Computed values

## Ru$_5$Ni (No. 155)
PBEsol results
density of states within about 0.4 eV of the Fermi level: 0.974 states/eV per atom

## SrMgPd5P2 (P4/mmm)
LAK results
density of states within about 0.4 eV of the Fermi level: 0.304 states/eV per atom

## BaIn$_4$Ga$_3$ (No. 123), Sr on the Ba site, 1 out of 4
vdW-DF3-opt1 results
density of states within about 0.4 eV of the Fermi level: 0.356 states/eV per atom

## Sc3CuAl2 (P4/mmm)
r2SCAN-L results
density of states within about 0.4 eV of the Fermi level: 0.657 states/eV per atom

## TiRhCu (No. 107), neutral Cu antisite on the Ti site, simulation box of 27 atoms
HSE06 results
density of states within about 0.4 eV of the Fermi level: 0.320 states/eV per atom

## AgZnBi (No. 12), neutral Ag antisite on the Bi site, simulation box of 24 atoms
PBEsol results
density of states within about 0.4 eV of the Fermi level: 0.327 states/eV per atom

## VMo3N4 (P-6m2)
r2SCAN-L results
density of states within about 0.4 eV of the Fermi level: 0.373 states/eV per atom

## TiMoSi$_3$C$_5$ (No. 156), Bi on the Ti site, 1 out of 4
LDA results
density of states within about 0.4 eV of the Fermi level: 0.307 states/eV per atom

## UCoGa5 (P4/mmm)
LDA results
density of states within about 0.4 eV of the Fermi level: 0.896 states/eV per atom

## Y$_6$PAs$_5$ (No. 12), Zr on the Y site (site 1 of 2), 1 out of 18
OFR2 results
remark: doubtful
density of states within about 0.4 eV of the Fermi level: 0.138 states/eV per atom

## V2MoAl (P42/mmc), W substituting for Mo, 12.5% W
MVS results
density of states within about 0.4 eV of the Fermi level: 1.103 states/eV per atom

## Sc6IrAg5 (Immm), Cd substituting for Ag (site 1 of 3), 1 in 10
r2SCAN results
density of states within about 0.4 eV of the Fermi level: 0.727 states/eV per atom

## Nb$_3$WSi$_2$C$_6$ (No. 156), Ga on the Si site (site 1 of 2), 1 out of 6
HSE06 results
density of states within about 0.4 eV of the Fermi level: 0.301 states/eV per atom

## Y$_3$TaPt$_{12}$ (No. 123)
HSE06 results
density of states within about 0.4 eV of the Fermi level: 0.374 states/eV per atom

## RhPtCu$_2$ (No. 123), neutral Pt vacancy, simulation box of 32 atoms
HSE12s results
density of states within about 0.4 eV of the Fermi level: 0.778 states/eV per atom

## VRh3 (Pm-3m), Mo substituting for V, 1 in 8
N12 results
density of states within about 0.4 eV of the Fermi level: 0.846 states/eV per atom

## Y4Bi3 (I-43d), Sn substituting for Bi, 1 in 12
HSE06 results
density of states within about 0.4 eV of the Fermi level: 0.851 states/eV per atom

## HfGaS (No. 129), neutral interstitial S, simulation box of 48 atoms
PBEsol results
density of states within about 0.4 eV of the Fermi level: 0.269 states/eV per atom

## Pt$_3$NiCuAl$_3$ (No. 146), neutral Pt antisite on the Ni site, simulation box of 32 atoms
SG4 results
density of states within about 0.4 eV of the Fermi level: 0.417 states/eV per atom

## La12AgAl3 (P4/mmm), Cd substituting for Al (site 2 of 2), 1 in 6
PBEsol results
density of states within about 0.4 eV of the Fermi level: 1.243 states/eV per atom

## Sc2InS4 (I41/amd)
LDA results
density of states within about 0.4 eV of the Fermi level: 0.384 states/eV per atom

## BeCdSn$_4$Zn$_2$Te$_8$ (No. 2)
PBEsol results
density of states within about 0.4 eV of the Fermi level: 0.285 states/eV per atom

## Ca$_2$Au$_4$AgAl$_3$ (No. 115), neutral interstitial O, simulation box of 30 atoms
BEEF-vdW results
density of states within about 0.4 eV of the Fermi level: 0.403 states/eV per atom

## Rh$_2$Pd$_{13}$ (No. 2), Au on the Rh site, 1 out of 4
PBEsol results
density of states within about 0.4 eV of the Fermi level: 1.679 states/eV per atom
spin polarisation near the Fermi level: -1.28 %